Calculated properties

We ran r²SCAN+rVV10 on Hf2Zr2CN3 (P3m1) (at 4.5 GPa) and found that its mean density of states in a window of roughly ±0.2 eV centred on EF is 0.243 states/eV per atom.
We ran r²SCAN on Al5As4Bi (I-4) and found that its K0 is 69 GPa.
We ran r²SCAN on Sr2Ga2O5 (strontium gallium oxide) (Immm) (remark: doubtful) and found that its harmonic mean of the directional hole effective masses is 1.931 mₑ.
When CrPt5P (chromium platinum phosphide) (P4/mmm) (spins alternating (001) planes) is calculated with r²SCAN, the atomic volume is 15.1 Å³/atom.
We ran SevenNet-0 (machine-learned potential) on Sc4BSb2 (I4/mmm) and found that its minimum optical phonon frequency ω_min at the Γ point (imaginary modes negative) is 69.76 cm⁻¹.
When Cd3ZnS2Te2 (P3m1) is calculated with GGA-PBEsol, the Voigt–Reuss–Hill shear modulus is 16.64 GPa, the VRH-averaged elastic modulus E is 45.14 GPa, the elastic modulus C11 is 75.65 GPa, the elastic modulus C12 is 42.30 GPa, the elastic modulus C13 is 35.90 GPa and the elastic modulus C33 is 91.74 GPa.
We ran r²SCAN on the Ir-Pt-Ni-Al compound Ir2Pt2Ni3Al7 (P4/mmm) and found that its a-axis length is 2.902 Å, its lattice parameter c is 21.62 Å, its crystal density is 10.39 g/cc and its average nearest-neighbor distance is 2.549 Å.
When SrCaNI (P-6m2) is calculated with GGA-PBEsol, the calculated bandgap is 2.10 eV.
When SnAt2 (R-3m) is calculated with r²SCAN+rVV10, the atomic volume is 42.9 Å³/atom.
When magnesium orthotitanate (I-42d) is calculated with SevenNet-l3i5 (machine-learned potential), the atomic volume is 13.0 Å³/atom.
When CoSbTe (Pmn21) (on the lattice of IrSbTe) is calculated with GGA-PBEsol, the optical reflectivity at a wavelength of 589 nm is 58.10 %, the n(589 nm) is 4.326, the 589 nm extinction coefficient is 3.596, the n(193 nm) is 1.240 and the 193 nm extinction coefficient is 1.980.
We ran LDA on Ba2TlSbO6 (R-3) and found that its minimum optical phonon frequency ω_min at the Γ point (imaginary modes negative) is 35.67 cm⁻¹.
We ran r²SCAN on NiAs-type nickel monosulfide (-0.75% biaxial strain in the (0001) plane) and found that its a-axis length is 3.387 Å, its lattice parameter c is 5.251 Å, its crystal density is 5.777 g/cc, its average nearest-neighbor distance is 2.355 Å, its shortest Ni–neighbor distance in the first coordination shell is 2.355 Å and its largest Ni–ligand distance in the first coordination shell is 2.626 Å. Experimentally, unstrained NiS (NiAs type, P63/mmc) has a density of 5.5 g/cm³. Experimentally, unstrained NiS (hexagonal, P63/mmc) has a = 9.616 Å.
When Ba3Sr3Ir3Al2Ga (Cm) (-0.8% uniaxial strain along [010]) is calculated with GGA-PBEsol, the mean density of states in a window of roughly ±0.4 eV centred on EF is 0.833 states/eV per atom, the elastic strain energy is 0.162 meV atom⁻¹ and the uniaxial stress (+ tensile, − compressive) is -0.218 GPa.
We ran PBEsol+DMFT on Fe7InN2 (iron indium nitride) (Fm-3m) (+1.5% biaxial strain in the (001) plane, other dimensions held) and found that its maximum dynamically screened moment of a d shell in the paramagnetic state is 2.744 μ_B and its instantaneous d-shell moment (maximum over sites) is 2.904 μ_B.
When MgCdHg2Te4 (magnesium cadmium mercury telluride) (P3m1) is calculated with HSE12, the atomic volume is 34.7 Å³/atom.
When Cr2MoSe4Te2 (P3m1) is calculated with r²SCAN+rVV10 (remark: not the ground state; doubtful), the a-axis length is 3.316 Å, the lattice parameter c is 20.51 Å, the crystal density is 6.556 g/cc, the average nearest-neighbor distance is 2.527 Å, the shortest Se–neighbor distance in the first coordination shell is 2.445 Å and the largest Se–ligand distance in the first coordination shell is 2.446 Å.
When TaW4MoAs6 (P3m1) (+1.6% uniaxial strain along [0001]) is calculated with v2-sregTM, the mean density of states in a window of roughly ±0.4 eV centred on EF is 1.021 states/eV per atom.
We ran r²SCAN on Y6As2SbBi3 (C2/m) (-4.5% uniaxial strain along [100], other dimensions held) and found that its mean density of states in a window of roughly ±0.4 eV centred on EF is 0.129 states/eV per atom, its elastic strain energy is 31.86 meV atom⁻¹ and its uniaxial stress (+ tensile, − compressive) is -8.512 GPa.
We ran rev-vdW-DF2 on W2TiS5Te (Cm) (-1% biaxial strain in the (001) plane) and found that its calculated minimum direct energy gap is 0.259 eV.
We ran HISS on the Mg-Zr-Cu compound MgZrCu (P4/nmm) and found that its atomic volume is 19.0 Å³/atom.
We ran HSE on CaSbO3 (R-3) (+1.5% shear strain between [11-20] and [0001]) and found that its calculated bandgap is 2.57 eV.
We ran LDA on C10H8ClP3 (P-1) and found that its electron band mass is 2.30 mₑ.
When NaAgBaFeV2O8 (P3m1) (-1% biaxial strain in the (0001) plane) is calculated with HSE, the a-axis length is 5.472 Å, the lattice parameter c is 7.007 Å, the crystal density is 5.063 g/cc, the average nearest-neighbor distance is 1.885 Å and the lattice strain perpendicular to the (0001) planes is 0.779 %.
We ran HSE on Cd5S4Se (I4/m) (+2% uniaxial strain along [001], other dimensions held) and found that its onset of the high-absorption region (α ≥ 10/μm) is 3.091 eV, its optical reflectivity at a wavelength of 589 nm is 25.12 %, its n(589 nm) is 3.010, its 589 nm extinction coefficient is 0.005, its n(193 nm) is 1.652 and its 193 nm extinction coefficient is 1.976.
We ran MGGAC on the Ta-W-Ru compound Ta6W5Ru (Immm) and found that its mean density of states in a window of roughly ±0.4 eV centred on EF is 0.555 states/eV per atom.
When the W-Ni compound WNi8 (I4/mmm) is calculated with r²SCAN+rVV10, the atomic volume is 10.8 Å³/atom.
When B5P2AsSb2 (R3m) (R3m order with 0% unlike pairs) is calculated with r²SCAN, the calculated bandgap is 0.52 eV.
When Ag2Se3 (silver selenide) (R-3m) is calculated with HSE06+D3(BJ), the mean density of states in a window of roughly ±0.2 eV centred on EF is 0.333 states/eV per atom.
When the Ir-Co-Ag-Cu compound IrCo3Ag3Cu (P-4m2) is calculated with PET-OMat-S (machine-learned potential), the elastic modulus C11 is 155.9 GPa, the elastic modulus C12 is 157.2 GPa, the elastic modulus C13 is 138.3 GPa, the elastic modulus C33 is 186.9 GPa and the elastic modulus C44 is 50.43 GPa.
When SiSn (P63mc) is calculated with HSE, the atomic volume is 27.1 Å³/atom.
When B20 PtAl (P213) is calculated with r²SCAN, the atomic volume is 14.5 Å³/atom.